DFT results

Within PET-MAD-S 1.6+D3(BJ) (machine-learned potential), Rn [P6<sub>3</sub>/mmc] is found to have a bulk modulus of 4 GPa.
C<sub>54</sub>H<sub>58</sub>Ge<sub>2</sub> [P-1] was studied in MGGAC (remark: doubtful), where its mean electron effective mass equals 1.52 electron masses.
GaNNb<sub>3</sub> [Cmcm] was studied in HSEsol, where its volume equals 14.1 Å³ per atom.
Within HSE06, AsI<sub>4</sub>O<sub>12</sub>Rb [C2] is found to have a mean distance from the As site to its 4 nearest neighbours of 1.939 Å.
Within HSE06, Fe<sub>2</sub>Ta<sub>4</sub>TiV [P4/mmm] is found to have a calculated band gap of 0.00 eV.
ordered Ta<sub>0.25</sub>Nb<sub>0.75</sub>B [Pm-3m] was studied in r²SCAN+D3(BJ), where its volume equals 12.0 Å³ per atom.
CdHgSeTe [P4/nmm] was studied in HSE06, where its calculated band gap equals 0.00 eV.
Within BLYP, FePbSn [Ima2] (alternating spin-up and spin-down (110) planes) is found to have a net magnetic moment of 0.00 μB per atom.